{"compound": "α-quartz SiO2", "system": "native Si interstitial, charge +1, spin 1/2, about C1 symmetry, nucleus: O with 2 Si at 1.61 to 1.63 Å, 1.61 Å from the atom with the most spin", "method": "r2SCAN on HSE06 geometries", "remark": "the state is in doubt", "¹⁷O quadrupolar coupling constant CQ [MHz]": -4.10, "spin density integrated over the atom's Voronoi cell [electrons]": 0.071}
{"compound": "sinoite (Si2N2O)", "system": "vacancy-B pair (V_O–B_Si), charge 0, spin 1/2, about C1 symmetry, nucleus: O with 2 Si at 1.62 Å, 4.21 Å from the atom with the most spin", "method": "r2SCAN on HSE06 geometries", "¹⁷O quadrupolar coupling constant CQ [MHz]": -5.11, "spin density integrated over the atom's Voronoi cell [electrons]": 0.005}
{"compound": "bixbyite In2O3", "space_group": "Ia-3, cubic", "system": "Na-on-In substitution, charge -1, spin 1/2, on the In site with 6 O at a mean 2.18 Å, about C1 symmetry, nucleus: O with 4 In at 2.17 to 2.24 Å, 2.68 Å from the atom with the most spin", "method": "r2SCAN on HSE06 geometries", "remark": "this charge is never the stable one", "¹⁷O quadrupolar coupling constant CQ [MHz]": -1.97, "spin density integrated over the atom's Voronoi cell [electrons]": 0.078}
{"compound": "monoclinic HfO2", "space_group": "P21/c", "system": "N on O's site next to interstitial H, charge +1, spin 1/2, on the O site with 3 Hf at a mean 2.08 Å, about C1 symmetry, nucleus: O with 4 Hf at 2.16 to 2.30 Å and 1 H at 2.38 Å, 2.87 Å from the atom with the most spin", "method": "r2SCAN on HSE06 geometries", "remark": "this charge is never the stable one", "¹⁷O quadrupolar coupling constant CQ [MHz]": -0.69, "spin density integrated over the atom's Voronoi cell [electrons]": 0.022}
{"compound": "α-Al2O3", "space_group": "R-3c, rhombohedral", "system": "Y-on-Al substitution, charge +1, spin 1/2, about C1 symmetry, nucleus: O with 3 Al at 1.88 to 1.99 Å, with the most spin", "method": "r2SCAN on HSE06 geometries", "¹⁷O quadrupolar coupling constant CQ [MHz]": -8.93, "spin density integrated over the atom's Voronoi cell [electrons]": 0.547}
{"compound": "hexagonal La2O3", "system": "O vacancy, charge -1, spin 1/2, on the O site with 6 La at a mean 2.73 Å, about C3v symmetry, nucleus: O with 4 La at 2.31 to 2.40 Å, 2.37 Å from the atom with the most spin, mean of 3 alike", "method": "r2SCAN on HSE06 geometries", "remark": "this charge is never the stable one; the defect's images may have set the spin's place", "¹⁷O quadrupolar coupling constant CQ [MHz]": 0.93, "spin density integrated over the atom's Voronoi cell [electrons]": 0.057}
{"compound": "zircon-type HfSiO4", "system": "vacancy-N pair (V_O–N_O), charge +2, spin 1/2, about Cs symmetry, nucleus: O with 1 Si at 1.63 Å and 2 Hf at 2.12 to 2.30 Å, 2.71 Å from the atom with the most spin, mean of 2 alike", "method": "HSE06 hybrid DFT", "remark": "the sign means little, as η is near 1", "¹⁷O quadrupolar coupling constant CQ [MHz]": -2.79, "quadrupolar asymmetry parameter ηQ": 0.90}
{"compound": "anatase TiO2", "space_group": "I41/amd", "system": "N on O's site, charge +2, spin 1/2, about Cs symmetry, nucleus: O with 3 Ti at 1.90 to 1.98 Å, 2.69 Å from the atom with the most spin, mean of 2 alike", "method": "r2SCAN on HSE06 geometries", "remark": "this charge is never the stable one", "¹⁷O quadrupolar coupling constant CQ [MHz]": -0.78, "spin density integrated over the atom's Voronoi cell [electrons]": 0.018}
{"compound": "wurtzite ZnO", "system": "vacancy-Cu pair (V_Zn–Cu_Zn), charge -1, spin 1, about Cs symmetry, nucleus: O with 1 Cu at 1.91 Å and 3 Zn at 2.01 to 2.03 Å, 1.91 Å from the atom with the most spin, mean of 2 alike", "method": "r2SCAN on HSE06 geometries", "¹⁷O quadrupolar coupling constant CQ [MHz]": -3.16, "spin density integrated over the atom's Voronoi cell [electrons]": 0.186}
{"compound": "4H-SiC", "system": "O-O pair (O_C–O_C), 4H polytype, charge +1, spin 1/2, on the hexagonal site of C and the hexagonal site of C, about C1 symmetry, nucleus: O with 3 Si at 1.81 to 1.87 Å, part of the defect, 3.91 Å from the atom with the most spin", "method": "r2SCAN on HSE06 geometries", "remark": "this charge is never the stable one", "¹⁷O quadrupolar coupling constant CQ [MHz]": 6.58, "spin density integrated over the atom's Voronoi cell [electrons]": 0.005}
{"compound": "ZrHfO4", "space_group": "Pc, monoclinic", "system": "C-on-O substitution, polar orthorhombic phase, Hf and Zr in alternate (001) planes, charge +1, spin 1/2, on the O site with 2 Hf and 2 Zr at a mean 2.19 Å, about C1 symmetry, nucleus: O with 2 Zr at 2.04 to 2.27 Å and 1 Hf at 2.08 Å, 2.57 Å from the atom with the most spin", "method": "r2SCAN on HSE06 geometries", "remark": "this charge is never the stable one", "¹⁷O quadrupolar coupling constant CQ [MHz]": 1.60, "spin density integrated over the atom's Voronoi cell [electrons]": 0.042}
{"compound": "monoclinic ZrO2", "space_group": "P2_1/c, monoclinic", "system": "H-vacancy pair (H_i–V_O), charge -2, spin 1/2, on the O site with 4 Zr at a mean 2.21 Å, about C1 symmetry, nucleus: O with 4 Zr at 2.10 to 2.31 Å and 1 H at 2.27 Å, 4.05 Å from the atom with the most spin", "method": "PBEsol on HSE06 geometries", "remark": "the sign means little, as η is near 1", "¹⁷O quadrupolar coupling constant CQ [MHz]": -0.83}
{"compound": "rutile SnO2", "system": "Sn vacancy, charge -2, spin 1, about Ci symmetry, nucleus: O with 3 Sn at 2.07 to 2.08 Å, 2.63 Å from the atom with the most spin, mean of 2 alike", "method": "r2SCAN on HSE06 geometries", "remark": "this charge is never the stable one", "¹⁷O quadrupolar coupling constant CQ [MHz]": 5.28, "spin density integrated over the atom's Voronoi cell [electrons]": 0.079}
{"compound": "ZnGaInO4", "space_group": "P2/m, monoclinic", "system": "Li-on-Zn substitution, Ga and Zn ordered in rows, charge +1, spin 1, about C1 symmetry, nucleus: O with 1 Ga at 1.91 Å, 1 Li at 1.97 Å and 1 Zn at 2.03 Å, with the most spin, mean of 2 alike", "method": "r2SCAN on HSE06 geometries", "¹⁷O quadrupolar coupling constant CQ [MHz]": -9.61, "spin density integrated over the atom's Voronoi cell [electrons]": 0.665}
{"compound": "β-Ga2O3", "space_group": "C2/m, monoclinic", "system": "Mn-on-Ga substitution, charge +1, spin 3/2, on the Ga site with 6 O at a mean 2.00 Å, about Cs symmetry, nucleus: O with 3 Ga at 1.89 to 2.13 Å and 1 Mn at 1.92 Å, 1.92 Å from the atom with the most spin", "method": "HSE06 hybrid DFT", "remark": "the sign means little, as η is near 1", "¹⁷O quadrupolar coupling constant CQ [MHz]": 2.92, "quadrupolar asymmetry parameter ηQ": 0.98}
{"compound": "alpha-quartz GeO2", "space_group": "P3121", "system": "F on O's site, charge 0, spin 1/2, about C1 symmetry, nucleus: O with 2 Ge at 1.74 to 1.77 Å, 1.77 Å from the atom with the most spin", "method": "r2SCAN on HSE06 geometries", "remark": "this charge is never the stable one", "¹⁷O quadrupolar coupling constant CQ [MHz]": -6.49, "spin density integrated over the atom's Voronoi cell [electrons]": 0.123}